Simulation summary

crystal; symmetry; case; functional; remark; surface energy [J/m2]
orthorhombic Ir3Ni2La; Amm2; (102) facet, no spin; r²SCAN; -; 1.95
trigonal SnLa2O; P3_121; (10-10) facet; r²SCAN; -; 0.78
triclinic Mo3Na2Se4; P-1; (010) facet; r²SCAN; -; 0.36
NASICON NaMo2P3O12; -; (11-26) facet; r2SCAN+rVV10; perhaps lowered by a distortion; 1.15
tetragonal Co4FeMn3; P4/mmm; (102) facet; r²SCAN; -; 2.50
cubic TiCu3Te4; P-43m; (311) facet; r2SCAN+rVV10; -; 0.66
Y2ZnSe4; Fd-3m; (310) surface; r2SCAN+rVV10; -; 0.74
Th3P4; I-43d; (211) surface; r²SCAN; may be polar; 1.31
orthorhombic AgYS2; Pnma; (011) facet; r²SCAN; -; 0.58
orthorhombic Pd3NaSi2; Imma; (010) facet; r²SCAN; -; 1.16
monoclinic Pd8CuCs15I16Cl32; Cm; (10-1) facet; r²SCAN; -; 0.12
triclinic SnIn7CAs7S32; P1; (010) facet; r2SCAN+rVV10; -; 0.43
Rb2CdCl4; I4/mmm; (001) surface; r2SCAN+rVV10; -; 0.17
orthorhombic Pt2NiMo3; Cmmm; (010) facet; r²SCAN; -; 2.50
monoclinic TcDyNa2O6; P2_1/c; (001) facet; r²SCAN; -; 0.90
orthorhombic Hf2Se3; Fddd; (100) facet; r²SCAN; -; 0.51
orthorhombic PdNiW; Pmmn; (012) facet, no spin; r²SCAN; -; 2.59
hexagonal LuRbO2; P6_3/mmc; (0001) facet; r²SCAN; -; 0.64
tetragonal SnIn2Se; I-42d; (001) facet; r2SCAN+rVV10; -; 0.59
Zn7Ge(SH)8Cl8; P1; (100) surface; r²SCAN; perhaps lowered by a distortion; 0.22
Ge2MoO6; P42/mnm; (101) surface; r2SCAN+U; -; 1.08
K2TaNbO6; Amm2; (010) surface; r²SCAN; -; 1.12
tetragonal AlRbTe2; I-42d; (101) facet; r2SCAN+rVV10; -; 0.39
orthorhombic PtPd2Ti2; Cmcm; (110) facet; r²SCAN; -; 1.85
pyrite-type osmium(IV) sulfide; Pa-3; (100) facet; r²SCAN; -; 1.50
rhombohedral MgCaTe2; R-3m; (21-34) facet; r2SCAN+rVV10; -; 0.58
orthorhombic Sc3SrO5; Cmcm; (132) facet; r²SCAN; -; 1.07
orthorhombic PtCu6O8; Immm; (011) facet; r²SCAN; -; 0.99
triclinic Sn5Zn12Si7N24; P1; (101) facet; r²SCAN; -; 1.91
orthorhombic Th4Ge3Bi; Pmmm; (010) facet; r2SCAN+rVV10; -; 1.25
orthorhombic MoBa2O5; Pna2_1; (120) facet; r²SCAN; perhaps lowered by a distortion; 0.59
monoclinic Mo6HfTl8O24; C2/m; (021) facet; r²SCAN; perhaps lowered by a distortion; 0.18